With DFT-r2SCAN, we obtain for ScNb3Fe3CoAl16 (P4mm) a density ρ of 4.58 g/cm^3, a formation energy ΔEcp relative to the most competing phases of 75 meV per atom, a cohesive energy of the solid of 4.52 eV atom⁻¹ and a Fermi-level density of states of 0.37 per eV per atom.
Calculations on NbGe3 (P-1) with DFT-r2SCAN yield a density ρ of 7.10 g/cm^3, a formation energy ΔEcp relative to the most competing phases of 97 meV per atom and a Fermi-level density of states of 0.26 per eV per atom.
Calculations on V2RuAg (I4/mmm) (spin polarisation off) with DFT-r2SCAN yield a density ρ of 9.18 g/cm^3, a cohesive energy of the solid of 4.46 eV atom⁻¹ and a Fermi-level density of states of 0.874 per eV per atom.
With r2SCAN+U, we obtain for Ti2AsF (Cmmm) a density ρ of 4.73 g/cm^3 and a Fermi-level density of states of 0.179 per eV per atom.
With DFT-r2SCAN, we obtain for TbFe4Si2 (Pnnm) (no spin) a density ρ of 8.01 g/cm^3 and a Fermi-level density of states of 1.426 per eV per atom.
Calculations on Mg2MoO5 (P-1) with r2SCAN+U yield a density ρ of 4.36 g/cm^3.
With r2SCAN+U, we obtain for MgTi3O4 (R-3) a density ρ of 4.43 g/cm^3 and a formation energy ΔEcp relative to the most competing phases of 93 meV per atom.
Calculations on Lu2In3P5 (R-3m) with r2SCAN+rVV10 yield a density ρ of 6.77 g/cm^3, a formation energy ΔEcp relative to the most competing phases of 211 meV per atom, a cohesive energy of the solid of 4.21 eV atom⁻¹ and a Fermi-level density of states of 0.22 per eV per atom.
Calculations on MgZnGa2O5 (P2/m) (no spin) with r2SCAN+U yield a density ρ of 5.66 g/cm^3.
With r2SCAN+rVV10, we obtain for Bi2Ge2Se5 (P-3m1) a density ρ of 6.63 g/cm^3, a formation energy ΔEcp relative to the most competing phases of 44 meV per atom and a cohesive energy of the solid of 3.28 eV atom⁻¹.
With r2SCAN+U, we obtain for Ni2HfO5 (P2_1/c) a density ρ of 7.29 g/cm^3, a formation energy ΔEcp relative to the most competing phases of 89 meV per atom and a Fermi-level density of states of 0.23 per eV per atom.
Calculations on HfTa2Sn3 (Fmmm) with DFT-r2SCAN yield a density ρ of 11.81 g/cm^3, a formation energy ΔEcp relative to the most competing phases of -16 meV per atom, a cohesive energy of the solid of 5.53 eV atom⁻¹ and a Fermi-level density of states of 0.18 per eV per atom.
Calculations on Nb4VO12 (P1) with r2SCAN+U yield a density ρ of 4.75 g/cm^3 and a formation energy ΔEcp relative to the most competing phases of 49 meV per atom.
Calculations on AlTi3N5 (P63/mmc) with DFT-r2SCAN yield a density ρ of 3.29 g/cm^3, a formation energy ΔEcp relative to the most competing phases of 302 meV per atom and a cohesive energy of the solid of 6.01 eV atom⁻¹.
Calculations on Ga2NbO5 (P-1) with DFT-r2SCAN yield a density ρ of 5.70 g/cm^3, a formation energy ΔEcp relative to the most competing phases of 113 meV per atom and a cohesive energy of the solid of 5.54 eV atom⁻¹.
With r2SCAN+rVV10, we obtain for Mg2Zn2SiN4 (Pbca) a density ρ of 4.32 g/cm^3, a formation energy ΔEcp relative to the most competing phases of 53 meV per atom and a cohesive energy of the solid of 4.24 eV atom⁻¹.